{"compound": "AlH3F* → AlH2F* + H* step on the Al-terminated γ-TiAl(110) slab", "method": "optB88-vdW//rev-vdW-DF2", "remark": "this method puts whole depositions too far uphill; a bond is so stretched that an adsorbate may be little more than its pieces", "reaction energy E_rxn, non-interacting separate adsorbates [eV]": -0.11}
{"compound": "w-aluminum nitride", "system": "N-site O neighboring an Al vacancy defect (O_N–Vac_Al), charge 0, spin 1, about Cs symmetry, nucleus: N with 3 Al at 1.82 to 1.83 Å, 3.36 Å from the atom with the most spin", "method": "r2SCAN on HSE06 geometries", "remark": "in a test radical the isotropic part was over 25% off the all-electron value", "isotropic ¹⁴N hfcc [MHz]": 14.1, "axial part b of the ¹⁴N hyperfine interaction (A∥ = a_iso + 2b) [MHz]": 7.02}